PET-OMAD-S (machine-learned potential) run on Cs2NbBr2I4 (I4/mmm), neutral Br interstitial (Br_i), 36-atom supercell, elemental reference states finished: defect formation energy = -0.14 eV